DFT results

Within r2SCAN, cubic spinel ZnGa₂O₄ (+1.5% (001) biaxial strain, out-of-plane dimension fixed) is found to have an electron effective mass of 0.25 electron masses.

TeSO₄ (C2/c) (at p = 4 GPa) was studied in HSE06+D3, where its electron effective mass equals 1.25 electron masses.

Within PBEsol, PbNiC₂O₆ (R3̄m) (at p = 7.5 GPa) (remark: doubtful: two programs disagree under PBEsol) is found to have an electron effective mass of 1.47 electron masses.

In experiments on PbSe (Fm-3m), the electron mass is 0.07 m_e (300 K). Within vdW-DF-C09, PbSe (Cmcm) (remark: doubtful) is found to have an electron effective mass of 0.13 electron masses.

Ti₂PtNiSi₂ (R3m) was studied in LDA, where its electron effective mass equals 2.85 electron masses.

Within r2SCAN, Tl₃Na₆SbAs₂O₁₂ (I222) (remark: doubtful) is found to have an electron effective mass of 1.51 electron masses.

Within r2SCAN, SiS₂ (C2/c) is found to have an electron effective mass of 0.57 electron masses.

Mg₃Hg₂Se₅ (I4̄m2) (+0.75% biaxial strain parallel to (001)) was studied in LDA, where its electron effective mass equals 0.09 electron masses.

BaCaTi₂O₆ (Amm2) was studied in vdW-DF-C09, where its electron effective mass equals 0.66 electron masses.

CO₂ (P4₂/mnm) was studied in LAK, where its electron effective mass equals 0.67 electron masses.

Within r2SCAN, MgCd₆ZnS₈ (P4̄2m) (at p = 1 GPa) is found to have an electron effective mass of 0.18 electron masses.

Ba₅SrTi₄O₁₄ (Amm2) (at p = 3 GPa) was studied in r2SCAN, where its electron effective mass equals 0.67 electron masses.